{"formula": "Zr6NiInGa", "sg": "P-6", "xc": "PET-OMat-S (machine-learned potential)", "bulk modulus [GPa]": 98}
{"formula": "Li2CdSn", "sg": "F-43m", "xc": "PET-MAD-S 1.6 (machine-learned potential)", "bulk modulus [GPa]": 42}
{"formula": "LaPtSb", "sg": "F-43m", "xc": "optB88-vdW", "bulk modulus [GPa]": 84}
{"formula": "CdHgIn2F10", "sg": "P-1", "xc": "SevenNet-0 (machine-learned potential)", "bulk modulus [GPa]": 25}
{"formula": "CsNa2BN2", "sg": "I4/mmm", "xc": "DFT-PBEsol", "bulk modulus [GPa]": 44}
{"formula": "PtCd5", "sg": "P-6m2", "xc": "DFT-PBEsol", "bulk modulus [GPa]": 78}
{"formula": "lead metastannate", "sg": "R-3", "xc": "DFT-PBEsol", "bulk modulus [GPa]": 40}
{"formula": "Ba2Sr2In3GaAl4", "sg": "I4mm", "xc": "DFT-PBEsol", "bulk modulus [GPa]": 33}
{"formula": "SrMgPtGe2", "sg": "I-4m2", "xc": "DFT-HSE06", "bulk modulus [GPa]": 79}
{"formula": "CdZn3Se3Te", "sg": "R3m", "xc": "Stillinger-Weber (force field)", "bulk modulus [GPa]": 65}
{"formula": "MoNi5", "sg": "P-62m", "xc": "PET-OMat-S (machine-learned potential)", "bulk modulus [GPa]": 216}
{"formula": "PbGe3", "sg": "P-4m2", "xc": "PET-OMat-S (machine-learned potential)", "bulk modulus [GPa]": 46}
{"formula": "MgY2ScN", "sg": "P4/mmm", "xc": "DFT-HSE06", "bulk modulus [GPa]": 83}
{"formula": "BaSbAsO6", "sg": "P312", "xc": "DFT (LDA)", "bulk modulus [GPa]": 112}
{"formula": "MgHg2ZnTe4", "sg": "Pmm2", "xc": "MACE-MPA-0 (machine-learned potential)", "bulk modulus [GPa]": 37}
{"formula": "Ga2BP3", "sg": "Imm2", "xc": "MACE-MPA-0+D3(BJ) (machine-learned potential)", "bulk modulus [GPa]": 90}
{"formula": "Co2AlSi", "sg": "P4/mmm", "xc": "SevenNet-0 (machine-learned potential)", "bulk modulus [GPa]": 162}
{"formula": "Cd2HgMgTe4", "sg": "Pmm2", "xc": "MACE-MPA-0 (machine-learned potential)", "bulk modulus [GPa]": 34}
{"formula": "ordered Ba0.5Sr0.5Li2", "sg": "Immm", "xc": "MACE-MPA-0 (machine-learned potential)", "bulk modulus [GPa]": 12}
{"formula": "SnSc4Se7", "sg": "P-3m1", "xc": "DFT (LDA)", "bulk modulus [GPa]": 39}
{"formula": "CrAlH6", "sg": "R-3", "xc": "HSE12s", "bulk modulus [GPa]": 27}
{"formula": "Ta2PdRu5Si4", "sg": "I4/mmm", "xc": "DFT-PBEsol", "bulk modulus [GPa]": 257}
{"formula": "Cu2InAlSeS3", "sg": "P1", "xc": "HISS", "bulk modulus [GPa]": 74}
{"formula": "Zr2TiZn", "sg": "P4/mmm", "xc": "PET-MAD-S 1.6 (machine-learned potential)", "remark": "doubtful: it relaxed to a cell whose proportions differ from the given one's by over 8%", "bulk modulus [GPa]": 93}